Calculated properties

Within r2SCAN+rVV10 shifted to the HSE06 gap, C₉H₁₅NO₄ (P1̄, triclinic) is found to have a zero-frequency electronic refractive index of 1.64, an electronic contribution to the dielectric constant of 2.70, a 589 nm refractive index of 1.67, a static electronic birefringence of 0.213, a Δn(589 nm) of 0.244 and a V-number of 37.

C11H15NO (P-1) was studied in r2SCAN+rVV10 shifted to the HSE06 gap, where its zero-frequency electronic refractive index equals 1.68, its electronic contribution to the dielectric constant equals 2.81, its 589 nm refractive index equals 1.70, its static electronic birefringence equals 0.231, its Δn(589 nm) equals 0.258 and its V-number equals 33.

NiCr₂S₄ (C2/m, monoclinic) was studied in r2SCAN shifted to the HSE06 gap, where its zero-frequency electronic refractive index equals 3.41, its electronic contribution to the dielectric constant equals 11.6, its 589 nm refractive index equals 3.88, its static electronic birefringence equals 0.238, its Δn(589 nm) equals 0.698 and its direct absorption edge (α = 1 μm⁻¹) equals 1.65 eV.

KInGa₂Br₈ (P3̄, trigonal) was studied in r2SCAN+rVV10 shifted to the HSE06 gap, where its zero-frequency electronic refractive index equals 1.86, its electronic contribution to the dielectric constant equals 3.48, its 589 nm refractive index equals 1.93, its static electronic birefringence equals 0.042, its Δn(589 nm) equals 0.053 and its V-number equals 19.

Within r2SCAN+rVV10 shifted to the HSE06 gap, C10H5ClO3 (P-1) is found to have a zero-frequency electronic refractive index of 1.88, an electronic contribution to the dielectric constant of 3.52, a 589 nm refractive index of 1.95, a static electronic birefringence of 0.545, a Δn(589 nm) of 0.636 and a V-number of 15.

Bi₃SBr₇ (P3m1, trigonal) was studied in r2SCAN shifted to the HSE06 gap + spin-orbit coupling, where its zero-frequency electronic refractive index equals 2.51, its electronic contribution to the dielectric constant equals 6.31, its 589 nm refractive index equals 2.87, its static electronic birefringence equals 0.120, its Δn(589 nm) equals 0.213 and its direct absorption edge (α = 1 μm⁻¹) equals 2.33 eV.

Sr(OH)I (Pnma) was studied in r2SCAN shifted to the HSE06 gap, where its zero-frequency electronic refractive index equals 1.87, its electronic contribution to the dielectric constant equals 3.50, its 589 nm refractive index equals 1.92, its static electronic birefringence equals 0.043, its Δn(589 nm) equals 0.050 and its V-number equals 28.

Within r2SCAN shifted to the HSE06 gap, MgPtO₃ (Cmcm, orthorhombic) is found to have a zero-frequency electronic refractive index of 2.42, an electronic contribution to the dielectric constant of 5.85, a 589 nm refractive index of 2.53, a static electronic birefringence of 0.173, a Δn(589 nm) of 0.190 and a V-number of 17.